Calculations on LuRh2 Laves phase with r2SCAN+rVV10 yield a width of the hyperbolic range of photon energy of 0.00 eV, a chroma C* of 4, a lightness L* of 84, a redness a* of 3, a yellowness b* of 3 and a least plasma energy over polarisations of 3.85 eV.
Calculations on hexagonal CaMgAl (space group P-62m) with r2SCAN yield a width of the hyperbolic range of photon energy of 0.00 eV, a chroma C* of 3, a lightness L* of 84, a redness a* of 0.00, a yellowness b* of -3 and a least plasma energy over polarisations of 3.61 eV.
With r2SCAN, we obtain for SrPd2Ga2 (space group I4/mmm) a width of the hyperbolic range of photon energy of 0.00 eV, a chroma C* of 17, a lightness L* of 85, a redness a* of -2, a yellowness b* of 17 and a least plasma energy over polarisations of 5.70 eV.
Calculations on orthorhombic LuNi (space group Pnma) with r2SCAN yield a width of the hyperbolic range of photon energy of 0.00 eV, a chroma C* of 4, a lightness L* of 80, a redness a* of 0.00, a yellowness b* of 4 and a least plasma energy over polarisations of 3.05 eV.
Calculations on trigonal PbSnTe4 (space group P-3m1) with r2SCAN+rVV10 yield a width of the hyperbolic range of photon energy of 0.00 eV, a chroma C* of 5, a lightness L* of 83, a redness a* of -2, a yellowness b* of -4 and a least plasma energy over polarisations of 2.44 eV.
With r2SCAN, we obtain for orthorhombic Mg6SbP2 (space group Immm) a width of the hyperbolic range of photon energy of 0.66 eV, a chroma C* of 9, a lightness L* of 71, a redness a* of -4, a yellowness b* of 8 and a least plasma energy over polarisations of 2.45 eV.
Calculations on hexagonal Li2YS2 (space group P63/mmc) with r2SCAN+rVV10 yield a width of the hyperbolic range of photon energy of 0.03 eV, a chroma C* of 6, a lightness L* of 60, a redness a* of -6, a yellowness b* of 2 and a share of sunlight that a flat surface absorbs of 76 %.
With r2SCAN, we obtain for hexagonal SrAlSi (space group P63/mmc) a width of the hyperbolic range of photon energy of 0.11 eV, a chroma C* of 10, a lightness L* of 66, a redness a* of -5, a yellowness b* of -9 and a least plasma energy over polarisations of 3.07 eV.
Calculations on ScZrP (space group Pnma) with r2SCAN yield a width of the hyperbolic range of photon energy of 0.00 eV, a chroma C* of 5, a lightness L* of 73, a redness a* of 1, a yellowness b* of 5 and a least plasma energy over polarisations of 2.02 eV.
With r2SCAN+rVV10, we obtain for tetragonal ThSiTe (space group P4/nmm) a width of the hyperbolic range of photon energy of 0.31 eV, a chroma C* of 7, a lightness L* of 69, a redness a* of -2, a yellowness b* of -6 and a least plasma energy over polarisations of 1.47 eV.
With r2SCAN+rVV10, we obtain for orthorhombic CsHg2 (space group Imma) a width of the hyperbolic range of photon energy of 0.00 eV, a chroma C* of 14, a lightness L* of 59, a redness a* of -5, a yellowness b* of -13 and a least plasma energy over polarisations of 2.50 eV.
With r2SCAN+rVV10, we obtain for beta-tin-type indium(III) antimonide (space group I-4m2) a width of the hyperbolic range of photon energy of 0.00 eV, a chroma C* of 3, a lightness L* of 89, a redness a* of -3, a yellowness b* of 0.00 and a least plasma energy over polarisations of 7.97 eV.
With r2SCAN, we obtain for LiMgCdIn (space group I4/mmm) a width of the hyperbolic range of photon energy of 0.00 eV, a chroma C* of 6, a lightness L* of 94, a redness a* of 0.00, a yellowness b* of 6 and a least plasma energy over polarisations of 7.75 eV.
Calculations on cubic NiCuBe2 (space group Fm-3m) with r2SCAN yield a width of the hyperbolic range of photon energy of 0.00 eV, a chroma C* of 16, a lightness L* of 84, a redness a* of -2, a yellowness b* of 16 and a least plasma energy over polarisations of 8.56 eV.
With r2SCAN, we obtain for trigonal SnSbTe (space group P3m1) a width of the hyperbolic range of photon energy of 0.00 eV, a chroma C* of 2, a lightness L* of 94, a redness a* of 0.00, a yellowness b* of 2 and a least plasma energy over polarisations of 7.88 eV.
With r2SCAN, we obtain for rhombohedral CaMgP2 (space group R-3m) a width of the hyperbolic range of photon energy of 0.49 eV, a chroma C* of 5, a lightness L* of 67, a redness a* of 3, a yellowness b* of 4 and a least plasma energy over polarisations of 3.09 eV.